Simulation summary

Q: What does PBEsol give for LaBi2O4Cl (space group P4/mmm) (on the lattice of YBi2O4Cl)?
A: The mean distance to the nearest neighbour is 2.375 Å and the mean distance from the La site to its 8 nearest neighbours is 2.444 Å.

Task: estimate the PBEsol result for ZnGeO3 (space group R-3c) (remark: doubtful).
Answer: mean distance to the nearest neighbour 1.798 Å and mean distance from the Ge site to its 3 nearest neighbours 1.724 Å

Q: What does PBEsol give for LaAl<sub>4</sub> intermetallic (space group I4/mmm) (cell parameters taken from SrAl<sub>4</sub>)?
A: The mean distance to the nearest neighbour is 2.772 Å and the mean distance from the La site to its 16 nearest neighbours is 3.467 Å.

Q: What does PBEsol give for zinc-blende ZnSe (space group F-43m) ((001) plane strained biaxially by +2%, remaining dimensions unchanged)?
A: The mean distance to the nearest neighbour is 2.471 Å, the shortest distance from Zn to its first shell of neighbours is 2.471 Å and the longest distance from Zn to its first shell of neighbours is 2.471 Å.

Task: estimate the PBEsol result for Sn3Se2Te (space group P-3m1) (on the lattice of Pb3Se2Te).
Answer: mean distance to the nearest neighbour 3.085 Å and mean distance from the Sn site to its 6 nearest neighbours 3.109 Å

Task: estimate the r2SCAN result for V3Sn (space group Pm-3n) (on the lattice of Nb3Sn).
Answer: mean distance to the nearest neighbour 2.731 Å and mean distance from the V site to its 14 nearest neighbours 3.083 Å

Task: estimate the PBEsol result for half-Heusler HfPtGe ((110) plane strained biaxially by +2%, remaining dimensions unchanged).
Answer: mean distance to the nearest neighbour 2.670 Å, shortest distance from Hf to its first shell of neighbours 2.674 Å and longest distance from Hf to its first shell of neighbours 2.690 Å

Q: What does PBEsol give for TiSiC<sub>2</sub> (space group P-4m2) ((110) plane strained biaxially by -3%, remaining dimensions unchanged)?
A: The mean distance to the nearest neighbour is 1.899 Å, the shortest distance from Si to its first shell of neighbours is 1.859 Å and the longest distance from Si to its first shell of neighbours is 1.883 Å.

Task: estimate the PBEsol result for NiCoSi2 (space group P4/mmm) (on the lattice of RuCoSi2).
Answer: mean distance to the nearest neighbour 2.450 Å and mean distance from the Ni site to its 14 nearest neighbours 2.629 Å

Task: estimate the PBEsol result for TiRhAl<sub>2</sub> intermetallic (space group P4/mmm) (cell parameters taken from TiAgAl<sub>2</sub>).
Answer: mean distance to the nearest neighbour 2.783 Å and mean distance from the Rh site to its 12 nearest neighbours 2.814 Å

Task: estimate the r2SCAN result for HfNbTiN<sub>3</sub> (hafnium niobium titanium nitride) (space group I4mm) (cell parameters taken from HfZrTiN<sub>3</sub>).
Answer: mean distance to the nearest neighbour 2.156 Å and mean distance from the Nb site to its 6 nearest neighbours 2.254 Å

Task: estimate the PBEsol result for PbTiO<sub>3</sub> (lead titanium oxide) (space group P4mm) ((001) plane strained biaxially by +3%, remaining dimensions unchanged).
Answer: mean distance to the nearest neighbour 2.011 Å, shortest distance from Pb to its first shell of neighbours 2.512 Å and longest distance from Pb to its first shell of neighbours 2.876 Å

Task: estimate the PBEsol result for WSiC<sub>2</sub> (space group P-4m2) (cell parameters taken from TiSiC<sub>2</sub>).
Answer: mean distance to the nearest neighbour 1.932 Å and mean distance from the W site to its 4 nearest neighbours 2.020 Å

Task: estimate the PBEsol result for Li<sub>2</sub>SiN<sub>2</sub> (space group I4/mmm) (cell parameters taken from Li<sub>2</sub>CN<sub>2</sub>).
Answer: mean distance to the nearest neighbour 1.716 Å and mean distance from the Si site to its 2 nearest neighbours 1.577 Å

Q: What does PBEsol give for PtAl<sub>2</sub> intermetallic (space group Fm-3m) (cell parameters taken from PtSn<sub>2</sub>)?
A: The mean distance to the nearest neighbour is 2.794 Å and the mean distance from the Al site to its 4 nearest neighbours is 2.794 Å.

Q: What does PBEsol give for LaAg (space group Pm-3m) (on the lattice of ScAg)?
A: The mean distance to the nearest neighbour is 2.929 Å and the mean distance from the La site to its 8 nearest neighbours is 2.929 Å.